First-principles data

According to r²SCAN+rVV10, the band of the bend of OH bonded to Hf and Si (mixed with the Si-O stretch of OH bonded to Si; bend of OH bonded to Si; 2 modes per cell) at the reacting site before the step Hf-O-H* + Hf(NMe2)4 → Hf-O-Hf(NMe2)3* + HNMe2 (earlier: HfCl4 binds at O-H and loses Cl as HCl, then H2O replaces the grafted group's Cl with OH, releasing HCl (three times)) on α-cristobalite SiO2(101) with a single-silanol density of 4.9 nm⁻² (cell covering 1.6 square nanometres) (remark: such values missed their lab check in r2SCAN+rVV10) has an intensity-weighted band center in the harmonic approximation of 1005 cm^-1.